According to RPBE, adsorbed atomic W on Si/W-terminated WSi2(110) (C11b phase) (bulk-terminated surface) (remark: the same calculation in r2SCAN missed its lab check on pure metals' adatoms; its lowest form is W on Si's site plus Si adatom; this ideal face wouldn't be stable in equilibrium; may not be converged with the cell's size) has an activation energy of diffusion, formation plus migration (along [-110], stoichiometric crystal at 300 °C) of 3.69 eV and an activation energy of diffusion, formation plus migration (across [-110], stoichiometric crystal at 300 °C) of 3.64 eV.

At the RPBE level, the Mo vacancy on Si-terminated C11b MoSi2(001) (ideal cut, lowest-energy termination) (remark: the same calculation in r2SCAN missed its lab check on pure metals' adatoms; a lower path may exist; this ideal face wouldn't be stable in equilibrium; may not be converged with the cell's size) shows an activation energy of diffusion, formation plus migration (stoichiometric crystal at 300 °C) of 2.80 eV.